Q: What does DFT (r2SCAN) give for Pb4O7 (Fd-3m)?
A: The density is 9.68 g/cm³, the energy above competing phases is 88 meV/atom, the cohesive energy is 3.74 eV/atom and the states at Fermi level is 0.18 per eV per atom.

Q: What does hybrid DFT (HSE06) give for NbTaNa2O4 (P-6m2, No. 187)?
A: The net magnetic moment is 0.00 μB per atom.

Q: What does DFT-PBEsol give for Ni2Tl2O7 (Fd-3m, No. 227) (temperature: 300)?
A: The lattice thermal conductivity in its best direction at 300 K by the Boltzmann equation in PBEsol is 5.48 W/(m K), the mean lattice thermal conductivity with one isotope of each element at 300 K by the Boltzmann equation in PBEsol is 5.52 W/(m K), the share of the heat-carrying phonons' scattering that is by four-phonon collisions at 300 K by the Boltzmann equation in PBEsol is 13.1 %, the free path beyond which half of the heat is carried at 300 K by the Boltzmann equation in PBEsol is 34.2 nm, the lattice thermal conductivity along a at 300 K by the Boltzmann equation in PBEsol is 5.48 W/(m K) and the lattice thermal conductivity along b at 300 K by the Boltzmann equation in PBEsol is 5.48 W/(m K).

Task: estimate the DFT (r2SCAN) result for CdCa4Si7 (P-6m2, No. 187).
Answer: bulk modulus 61 GPa